Computed values

* Ta2WMoS8 (Pmm2, orthorhombic), +2.4% uniaxial strain along [100], other dimensions held: PBE+D3(BJ) density of states within about 0.4 eV of the Fermi level 0.408 states/eV per atom, energy relative to the unstrained cell 6.681 meV/atom, uniaxial stress, positive in tension 4.944 GPa